Calculated properties

According to r2SCAN+rVV10, the etch step *ZnF + HF(g) → *ZnF-F + H (on 1 O), where F is shared with Zn and Zn (HF splitting its H-F bond) on fluorinated wz-ZnO(10-10), 11.9 F/nm² (at a site with one Zn that starts bonded to O at 1.88, O at 1.93, O at 1.99 and F at 2.05 Å, 1.34 nm² cell) (remark: the saddle covers only a later part of the step; the surface is metastable, as it has a lower form; so low a frequency is only rough) has a lower bound on the imaginary frequency of the transition state of 46 cm^-1.
At the r2SCAN+rVV10 level, the reaction O-SiH(NMe2)2* + OH → O-SiH(NMe2)(OH)* + NMe2 (ligand's substitution by a radical; following O-H* + SiH(NMe2)3 → O-SiH(NMe2)2* + HNMe2; the grafted Si is bonded to one O of the surface) on α-cristobalite SiO2(101) with a single-silanol surface concentration of 4.9 × 10¹⁴ cm⁻² (1.63 nm² cell) (remark: so low a frequency is only rough) shows a lower bound on the imaginary frequency of the transition state of 91 cm^-1.
According to r2SCAN+rVV10, the etch step (*NH)2(*O)Si(OH) + HCl(g) → (*NH)2SiCl(OH) + *OH (HCl breaking the Si-O back bond) on amorphous Si2N2O with surface concentrations [NH2] = 1.7 nm⁻², [OH] = 3.4 nm⁻² and [NH] = 3.4 nm⁻² (at the Si that starts bonded to O at 1.62, O at 1.66, N at 1.70 and N at 1.73 Å, whose 1.66 Å bond breaks, 1.18 nm² cell) (remark: one patch of a glass that a learned potential made; one site of one small amorphous model; the saddle covers only a later part of the step; the surface is metastable, as it has a lower form; so low a frequency is only rough) has a lower bound on the imaginary frequency of the transition state of 96 cm^-1.
According to r2SCAN+rVV10, the etch step *Al + *OH + HCl(g) → *Al-Cl + H2O(g) (HCl turning OH into H2O) on hydroxylated α-Al2O3(0001), with 5.1 terminal OH and 5.1 bridging OH per nm² (1.37 nm² cell) (remark: the saddle covers only a later part of the step; so low a frequency is only rough) has a lower bound on the imaginary frequency of the transition state of 86 cm^-1.